ordered RuRh2In0.5Ga2.5 (I4/mmm) by PET-OMat-S (machine-learned potential) → transverse speed of sound in a polycrystal 2.629 km/s, elastic Debye temperature 359.9 K
PbSnAu2Ag2O4 (C2) by MACE-MPA-0 (machine-learned potential) → transverse speed of sound in a polycrystal 1.138 km/s, elastic Debye temperature 145.2 K
Al2PAsO8 (Cmmm) by GGA-PBEsol → transverse speed of sound in a polycrystal 5.882 km/s, elastic Debye temperature 947.5 K
ZnMgK2STe2 (Cm) by GGA-PBEsol → transverse speed of sound in a polycrystal 1.747 km/s, elastic Debye temperature 186.4 K
In3P2As (Imm2) by GGA-PBEsol → transverse speed of sound in a polycrystal 2.447 km/s, elastic Debye temperature 273.4 K
Ga6NP4As (R3) by GGA-PBEsol → transverse speed of sound in a polycrystal 3.407 km/s, elastic Debye temperature 424.4 K
Pd7Au (C2/m) by EAM (force field) → transverse speed of sound in a polycrystal 1.840 km/s, elastic Debye temperature 250.8 K
Al5N2P2As (Imm2) by GGA-PBEsol → transverse speed of sound in a polycrystal 4.357 km/s, elastic Debye temperature 573.4 K